Simulation summary

DFT-HSE06 run on ZrHfO4 (Pc), substitutional fluorine impurity at the oxygen site paired with hydrogen at an interstitial site (F_O–H_i), polar orthorhombic phase, Hf and Zr in alternate (001) planes, charge -1, spin 1/2, on the O site with 1 Hf and 2 Zr at a mean 2.11 Å, about C1 symmetry, nucleus: Zr with 6 O at 2.12 to 2.48 Å, 1 F at 2.15 Å and 1 H at 2.16 Å, with the most spin (remark: hardly checked against measurements for such a metal; this charge is never the stable one; much of the isotropic part may be the PAW potential's error; the isotropic part is numerically unsure by about 3 MHz; the orbital term is left out, and may be large; the isotropic part lacks core polarization) finished: isotropic ⁹¹Zr hyperfine coupling a = 24.8 MHz
r²SCAN on HSE06 geometries run on monoclinic ZrO2 (P21/c), fluorine at an interstitial site paired with hydrogen at an interstitial site (F_i–H_i), charge -1, spin 1/2, about C1 symmetry, nucleus: Zr with 7 O at 2.05 to 2.28 Å, 5.74 Å from the atom with the most spin (remark: hardly checked against measurements for such a metal; this charge is never the stable one; much of the isotropic part may be the PAW potential's error; the isotropic part is numerically unsure by about 3 MHz; the orbital term is left out, and may be large; the isotropic part lacks core polarization; in a test radical the isotropic part was over 25% off the all-electron value) finished: isotropic ⁹¹Zr hyperfine coupling a = -5.36 MHz